Simulation summary

MoS$_8$Ta$_2$W (P3m1, trigonal), W$_\text{Ta}^{0}$ defect (site 1 of 2), supercell size: 48 atoms; v2-sregTM; electronic density of states near the Fermi level (within about 0.4 eV): 0.302 states/eV per atom
B$_3$Nb$_2$ (Cmcm, orthorhombic), Zr$_\text{Nb}$ defect (7-fold site), 25% Zr doping; rMS-RPBEl; electronic density of states near the Fermi level (within about 0.4 eV): 0.266 states/eV per atom
B2 ruthenium aluminide, Cd$_\text{Ru}$ defect, 1 out of 16; DFT (LDA); electronic density of states near the Fermi level (within about 0.4 eV): 0.699 states/eV per atom
PdPtSi (Pnma, orthorhombic); DFT-PBEsol; electronic density of states near the Fermi level (within about 0.4 eV): 0.187 states/eV per atom
CoFeNiO4 (Imma), Zn substituting for Ni, 1 in 4; DFT-r2SCAN; electronic density of states near the Fermi level (within about 0.4 eV): 0.117 states/eV per atom; spin polarization P close to the Fermi level: -41.54 %; net spin magnetization integrated over the cell: 26 μB; highest spin magnetic moment among all atomic sites: 3.783 μB
Ir$_3$Si (I4/mcm, tetragonal), Cd$_\text{Ir}$ defect (12-fold site), 16.7% Cd doping; AM05; electronic density of states near the Fermi level (within about 0.4 eV): 0.491 states/eV per atom
C$_3$HfNb$_4$ (P6$_3$/mmc, hexagonal), Zr$_\text{Hf}$ defect, 25% Zr doping; HISS; electronic density of states near the Fermi level (within about 0.4 eV): 0.354 states/eV per atom
Ca$_2$IrSr (Cmcm, orthorhombic), Sr$_\text{Ca}^{0}$ defect, supercell size: 24 atoms; r²SCAN+SOC; electronic density of states near the Fermi level (within about 0.4 eV): 0.522 states/eV per atom
Al$_4$IrPt$_2$ (C2/m, monoclinic); DFT-PBEsol; electronic density of states near the Fermi level (within about 0.4 eV): 0.143 states/eV per atom
MoS$_2$Te$_2$W (P2$_1$/m, monoclinic), I$_\text{S}$ defect (next to 3 W), 1 out of 8; r²SCAN+rVV10; electronic density of states near the Fermi level (within about 0.4 eV): 0.341 states/eV per atom
Al$_2$CoCu$_2$ (R3m, rhombohedral); N12; electronic density of states near the Fermi level (within about 0.4 eV): 0.654 states/eV per atom; spin polarization P close to the Fermi level: -28.99 %; highest spin magnetic moment among all atomic sites: 0.867 μB
GeLaNPd (P4/nmm, tetragonal), C$_\text{N}$ defect, 1 out of 8; DFT-PBEsol; electronic density of states near the Fermi level (within about 0.4 eV): 0.370 states/eV per atom